Simulation summary

Compound & Space group & Theory & Result \\
\hline
FrGaP & Immm, no. 71 & r2SCAN+rVV10 & DOS at the Fermi level (SOC included) 0.26 per eV per atom \\
Ag2Cs3F9Rb & P-3m1, no. 164 & DFT-r2SCAN & energy above the convex hull 24 meV atom⁻¹; cohesive energy Ec 3.33 eV atom⁻¹; theoretical density 4.97 g/cc \\
ZnInGaTeSe3 & P1 & r2SCAN+rVV10 & atomic volume 27.1 Å^3/atom \\
Br5Cs2OPa & I4mm, no. 107 & DFT-HSE06 & calculated min. direct gap 4.40 eV; calculated band gap in the presence of spin-orbit coupling 4.13 eV; calculated lowest direct bandgap including spin-orbit interaction 4.16 eV \\
Ti2Nb8Mo & C2/m & DFT-r2SCAN & EFG tensor eigenvalue Vzz for Ti -0.47 ×10²¹ V/m²; asymmetry parameter of the electric field gradient at Ti 0.32; absolute value of eQV_zz/h at the titanium nucleus 2.81 MHz; position of the highest-frequency peak in the titanium NQR spectrum 0.596 MHz; EFG tensor eigenvalue Vzz for Mo 2.28 ×10²¹ V/m²; asymmetry parameter of the electric field gradient at Mo 0.73 \\
Co2Zr3 & Immm, no. 71 & DFT-r2SCAN & plasma energy 3.48 eV; RMS Fermi velocity 2.96 ×10⁵ m/s; ρ0 × λ 12.7 ×10⁻¹⁶ Ω m²; ħω_p,min 3.28 eV; largest principal plasma frequency 3.59 eV; resistivity–mean free path product along the best axis 11.4 ×10⁻¹⁶ Ω m² \\
Br8CdKPu2 & P2/m, no. 10 & r2SCAN+rVV10 & abs(m_spin) on Pu (SOC) 5.01 Bohr magnetons; net spin magnetic moment including spin–orbit interaction 10.72 μB per formula unit \\
CsF6NaNb & P-31c, no. 163 & DFT-r2SCAN & atomic volume 20.6 Å^3/atom \\